According to RPBE, NH2 adsorbed on bare tetragonal W2N(001), of the β-Mo2N type (coverage 0.68 per nm², intact) (remark: the surface is metastable, as it has a lower form) has a shortest bond length between an N atom of the adsorbate and an W atom of the surface of 2.22 Å.